Calculated properties

According to DFT (r2SCAN), Gd/Ta co-doped tetragonal HfO2 (P42/nmc) with 3.12% Gd and 3.12% Ta on the cation sites (stress-free, Hf30GdTaO64 SQS supercell, one configuration) (remark: not checked against measurements; the tetragonal cell is distorted, and is tetragonal only on average; the cell is held, and may deform if free) has a mean optical permittivity of 4.73. According to DFT-PBEsol, HfO2:Y,Ti (P21/c monoclinic), Y on 6.25% and Ti on 3.12% of cation sites, compensating vacancies on 1.56% of O sites (stress-free, Hf29Y2TiO63 SQS supercell, one configuration) (remark: not checked against measurements) has a mean optical permittivity of 4.93. At the r2SCAN+rVV10 level, Lu-doped tetragonal (P42/nmc) HfO2 with Lu on 6.25% of cation sites and compensating vacancies on 1.56% of O sites (stress-free, Hf30Lu2O63 SQS supercell, one configuration) (remark: not checked against measurements) shows a mean optical permittivity of 4.72. At the hybrid DFT (HSE06) level, Mn-doped tetragonal (P42/nmc) ZrO2 with Mn on 6.25% of cation sites and compensating vacancies on 3.12% of O sites (stress-free, Zr30Mn2O62 SQS supercell, one configuration) (remark: not checked against measurements) shows a mean optical permittivity of 4.66.